Al₂O₃ on (0001) 4H-SiC, O vacancy (charge +2; 2.1 Å into the amorphous Al2O3 from the interface at the C face (000-1) of 4H-SiC; nearest its centre are Al at 1.7 Å, O at 1.9 Å and Al at 2.0 Å) in a stack
functional: PBEsol on HSE06 geometries
remark: atoms' shifts narrowly missed their lab check; one small model of the interface; includes a wider rearrangement of the stack
initial-state Al 2p BE with the defect minus that without it, for one atom 3.2 Å from the defect center: 0.61 eV
defect-induced chemical shift of the oxygen 1s binding energy (initial state, one atom, lower-valued of 2 environments at 3.4 Å from the defect centre): 0.08 eV
defect-induced O 1s XPS binding energy shift in the initial-state approximation for the one atom of the higher-valued of 2 types located 3.4 Å from the center of the defect: 0.48 eV
initial-state O 1s BE with the defect minus that without it, for one atom 3.5 Å from the defect center: 0.43 eV
initial-state Al 2p BE with the defect minus that without it, for one atom 3.5 Å from the defect center: 1.33 eV